| compound | case | functional | remark | result |
|---|---|---|---|---|
| yttrium-doped wurtzite Al0.67Sc0.33N (16.7% of cation sites) | single-domain (0001) epitaxial film, +2% biaxial strain, alloy modeled by one Al24Sc16Y8N48 SQS | r²SCAN+rVV10 | not checked against measurements | elastic constant C11 245 GPa; elastic constant C12 142 GPa; elastic constant C13 124 GPa; elastic constant C33 146 GPa; elastic constant C44 111 GPa |
| wurtzite GaN co-doped with Mg (16.7% of cation sites) and Ti (16.7% of cation sites) | zero stress, one Ga32Mg8Ti8N48 special quasirandom structure (SQS), single-domain | r²SCAN+rVV10 | not checked against measurements | elastic constant C11 304 GPa; elastic constant C12 133 GPa; elastic constant C13 111 GPa; elastic constant C33 291 GPa; elastic constant C44 81 GPa |
| wurtzite GaN co-doped with Be (4.17% of cation sites) and Sn (4.17% of cation sites) | zero stress, one Ga44Be2Sn2N48 special quasirandom structure (SQS), single-domain | DFT (r2SCAN) | not checked against measurements | elastic constant C11 355 GPa; elastic constant C12 129 GPa; elastic constant C13 94 GPa; elastic constant C33 390 GPa; elastic constant C44 96 GPa |
| polar orthorhombic (Pca21) HfO2 with Al on 12.5% of the cation sites and F on 6.25% of the anion sites | 0 GPa, Hf28Al4O60F4 quasirandom supercell, single configuration, single domain, 1-axis on the long axis, 3-axis on the polarization vector as defined from cubic fluorite | hybrid DFT (HSE06) | not checked against measurements; a more distorted form of the stress-free polar phase is lower | elastic constant C11 199 GPa; elastic constant C22 363 GPa; elastic constant C33 355 GPa; elastic constant C23 114 GPa; elastic constant C13 20 GPa; elastic constant C12 82 GPa |
| wurtzite AlN doped with Zr (6.25% of cation sites), charge-compensated by cation vacancies (2.08% of cation sites) | single-domain (0001) epitaxial film, 0% biaxial strain, alloy modeled by one Al44Zr3N48 SQS | DFT-PBEsol | not checked against measurements | elastic constant C11 343 GPa; elastic constant C12 139 GPa; elastic constant C13 111 GPa; elastic constant C33 290 GPa; elastic constant C44 104 GPa |
| wurtzite Al0.67Sc0.33N with Ga on 8.33% of the cation sites | (0001) film at +2% biaxial strain, one quasi-random Al28Sc16Ga4N48 cell, single domain | DFT (LDA) | not checked against measurements | elastic constant C11 295 GPa; elastic constant C12 151 GPa; elastic constant C13 137 GPa; elastic constant C33 146 GPa; elastic constant C44 114 GPa |
| polar orthorhombic (space group No. 29) ZrO2 co-substituted with Y (6.25% of cation sites) and Ti (3.12% of cation sites) plus compensating O-site vacancies (1.56% of O sites) | 0 GPa, Zr29Y2TiO63 quasirandom supercell, single configuration, single domain, 1-axis on the long axis, 3-axis on the polarization vector as defined from cubic fluorite | DFT (LDA) | not checked against measurements | elastic constant C11 379 GPa; elastic constant C22 383 GPa; elastic constant C33 378 GPa; elastic constant C23 136 GPa; elastic constant C13 131 GPa; elastic constant C12 161 GPa |
| wurtzite GaN with Sc on 41.7% of the cation sites | (0001) film at -1% biaxial strain, one quasi-random Ga28Sc20N48 cell, single domain | DFT (LDA) | not checked against measurements | elastic constant C11 284 GPa; elastic constant C12 154 GPa; elastic constant C13 138 GPa; elastic constant C33 225 GPa; elastic constant C44 68 GPa |
| beryllium-doped wurtzite ZnO (16.7% of cation sites) | zero stress, one Zn40Be8O48 special quasirandom structure (SQS), single-domain | DFT (LDA) | not checked against measurements | elastic constant C11 241 GPa; elastic constant C12 138 GPa; elastic constant C13 122 GPa; elastic constant C33 261 GPa; elastic constant C44 47 GPa |
| polar orthorhombic (Pca21) Hf0.5Zr0.5O2 with Ni on 6.25% of the cation sites and compensating vacancies on 3.12% of the O sites | stress-free, one quasi-random Hf15Zr15Ni2O62 cell, single domain, axis 1 the long one and 3 along the polarization as counted from fluorite | DFT-PBEsol | not checked against measurements | elastic constant C11 340 GPa; elastic constant C22 359 GPa; elastic constant C33 370 GPa; elastic constant C23 129 GPa; elastic constant C13 113 GPa; elastic constant C12 139 GPa |
| wurtzite AlN with Ca on 8.33% of the cation sites and Si on 8.33% of the cation sites | (0001) film at -3% biaxial strain, one quasi-random Al40Ca4Si4N48 cell, single domain | DFT (LDA) | not checked against measurements | elastic constant C11 392 GPa; elastic constant C12 172 GPa; elastic constant C13 122 GPa; elastic constant C33 400 GPa; elastic constant C44 83 GPa |
| wurtzite ZnO co-doped with Na (4.17% of cation sites) and Ga (4.17% of cation sites) | zero stress, one Zn44Na2Ga2O48 special quasirandom structure (SQS), single-domain | DFT-PBEsol | not checked against measurements | elastic constant C11 195 GPa; elastic constant C12 118 GPa; elastic constant C13 104 GPa; elastic constant C33 204 GPa; elastic constant C44 36 GPa |
| wurtzite Al0.75Sc0.25N with Ga on 16.7% of the cation sites | (0001) film at 0% biaxial strain, one quasi-random Al28Sc12Ga8N48 cell, single domain | DFT-PBEsol | not checked against measurements | elastic constant C11 306 GPa; elastic constant C12 143 GPa; elastic constant C13 124 GPa; elastic constant C33 239 GPa; elastic constant C44 92 GPa |
| polar orthorhombic (Pca21) HfO2 with Nb on 6.25% of the cation sites and N on 3.12% of the anion sites | 0 GPa, Hf30Nb2O62N2 quasirandom supercell, single configuration, single domain, 1-axis on the long axis, 3-axis on the polarization vector as defined from cubic fluorite | DFT-PBEsol | not checked against measurements | elastic constant C11 383 GPa; elastic constant C22 397 GPa; elastic constant C33 394 GPa; elastic constant C23 132 GPa; elastic constant C13 116 GPa; elastic constant C12 146 GPa |
| polar orthorhombic (Pca21) ZrO2 with Sn on 3.12% of the cation sites | 0 GPa, Zr31SnO64 quasirandom supercell, single configuration, single domain, 1-axis on the long axis, 3-axis on the polarization vector as defined from cubic fluorite | r²SCAN+rVV10 | not checked against measurements | elastic constant C11 359 GPa; elastic constant C22 384 GPa; elastic constant C33 371 GPa; elastic constant C23 123 GPa; elastic constant C13 101 GPa; elastic constant C12 139 GPa |
| La- and P-codoped o-Hf0.5Zr0.5O2 (Pca2₁), La at 6.25% and P at 6.25% of the cation sublattice | 0 GPa, Hf14Zr14La2P2O64 quasirandom supercell, single configuration, single domain, 1-axis on the long axis, 3-axis on the polarization vector as defined from cubic fluorite | r²SCAN+rVV10 | not checked against measurements; the polar phase is strongly distorted; a more distorted form of the stress-free polar phase is lower | elastic constant C11 239 GPa; elastic constant C22 274 GPa; elastic constant C33 347 GPa; elastic constant C23 105 GPa; elastic constant C13 83 GPa; elastic constant C12 107 GPa |
| polar orthorhombic (Pca21) HfO2 with Ti on 9.38% of the cation sites | stress-free, one quasi-random Hf29Ti3O64 cell, single domain, axis 1 the long one and 3 along the polarization as counted from fluorite | hybrid DFT (HSE06) | not checked against measurements | elastic constant C11 272 GPa; elastic constant C22 400 GPa; elastic constant C33 394 GPa; elastic constant C23 120 GPa; elastic constant C13 63 GPa; elastic constant C12 100 GPa |
| Ni-doped polar orthorhombic Hf0.5Zr0.5O2 (Pca2₁) with Ni on 9.38% of cation sites and charge-compensating vacancies on 4.69% of O sites | 0 GPa, Zr15Hf14Ni3O61 quasirandom supercell, single configuration, single domain, 1-axis on the long axis, 3-axis on the polarization vector as defined from cubic fluorite | hybrid DFT (HSE06) | not checked against measurements | elastic constant C11 320 GPa; elastic constant C22 358 GPa; elastic constant C33 360 GPa; elastic constant C23 116 GPa; elastic constant C13 97 GPa; elastic constant C12 124 GPa |
| polar orthorhombic (Pca21) ZrO2 with Ba on 3.12% of the cation sites and compensating vacancies on 1.56% of the O sites | (001) film at +2% biaxial strain, one quasi-random Zr31BaO63 cell, single domain, axis 1 the long one and 3 along the polarization as counted from fluorite | DFT (r2SCAN) | not checked against measurements | elastic constant C11 185 GPa; elastic constant C22 320 GPa; elastic constant C33 324 GPa; elastic constant C23 97 GPa; elastic constant C13 49 GPa; elastic constant C12 44 GPa |
| wurtzite Zn0.67Mg0.33O doped with Ce (2.08% of cation sites), charge-compensated by cation vacancies (2.08% of cation sites) | zero stress, one Zn30Mg16CeO48 special quasirandom structure (SQS), single-domain | DFT-PBEsol | not checked against measurements | elastic constant C11 179 GPa; elastic constant C12 103 GPa; elastic constant C13 91 GPa; elastic constant C33 180 GPa; elastic constant C44 37 GPa |
| polar orthorhombic (Pca21) HfO2 with La on 3.12% of the cation sites, Gd on 3.12% of the cation sites and compensating vacancies on 1.56% of the O sites | stress-free, one quasi-random Hf30LaGdO63 cell, single domain, axis 1 the long one and 3 along the polarization as counted from fluorite | r²SCAN+rVV10 | not checked against measurements | elastic constant C11 386 GPa; elastic constant C22 380 GPa; elastic constant C33 378 GPa; elastic constant C23 123 GPa; elastic constant C13 115 GPa; elastic constant C12 148 GPa |
| zinc-doped wurtzite BeO (41.7% of cation sites) | zero stress, one Be28Zn20O48 special quasirandom structure (SQS), single-domain | hybrid DFT (HSE06) | not checked against measurements | elastic constant C11 193 GPa; elastic constant C12 81 GPa; elastic constant C13 105 GPa; elastic constant C33 324 GPa; elastic constant C44 75 GPa |
| polar orthorhombic (space group No. 29) ZrO2 co-substituted with La (3.12% of cation sites) and Ga (3.12% of cation sites) plus compensating O-site vacancies (1.56% of O sites) | 0 GPa, Zr30LaGaO63 quasirandom supercell, single configuration, single domain, 1-axis on the long axis, 3-axis on the polarization vector as defined from cubic fluorite | r²SCAN+rVV10 | not checked against measurements | elastic constant C11 349 GPa; elastic constant C22 338 GPa; elastic constant C33 334 GPa; elastic constant C23 106 GPa; elastic constant C13 99 GPa; elastic constant C12 132 GPa |
| polar orthorhombic (Pca21) HfO2 with Sn on 12.5% of the cation sites | 0 GPa, Hf28Sn4O64 quasirandom supercell, single configuration, single domain, 1-axis on the long axis, 3-axis on the polarization vector as defined from cubic fluorite | DFT-PBEsol | not checked against measurements | elastic constant C11 322 GPa; elastic constant C22 385 GPa; elastic constant C33 372 GPa; elastic constant C23 121 GPa; elastic constant C13 84 GPa; elastic constant C12 128 GPa |